Formula	System	Functional	Remark	Result
a-SiO₂ (4.1 OH/nm²)	reaction [C4H9O3P]H* + Hf(OtBu)4 → [C4H9O3P]Hf(OtBu)3* + tBuOH (Hf(OtBu)4 = tetrakis(tert-butoxo)hafnium) at a full inhibitor layer of butylphosphonic acid (bound by BuPO3H2 + OH* → PC4H10O3* + H2O; 3.4 per nm²), less one molecule per cell,, in-plane cell area 1.45 nm²	HSE06-D3(BJ)//r2SCAN+rVV10	not checked against measurements; a chelated product may be lower; one patch of a glass that a learned potential made; the slab has a lower form	reaction energy (from the separated reactants to the adsorbed products) -2.02 eV; reaction energy (from the separated reactants to the separated products) -1.34 eV
reaction Ru(Cp)* + O* → Ru(cyclo[CCHCHCHCH])* + OH* on Ru(10-15)	-	optB88-vdW//rev-vdW-DF2	this method puts whole depositions too far uphill	reaction energy (each species adsorbed separately) 0.49 eV
surface reaction CHCHCO(ads) + O(ads) → CCHCO(ads) + OH(ads) on Ni(111)	-	rev-vdW-DF2	not checked against measurements	reaction energy (each species adsorbed separately) 0.28 eV
the reaction Mo(NH2)Br4* → MoBr4* + NH2* on Mo/N-terminated β-Mo2N(001)	-	r2SCAN+rVV10//rev-vdW-DF2	this method puts whole depositions too far uphill; may include the slab's own magnetism	reaction energy (each species adsorbed separately) -0.51 eV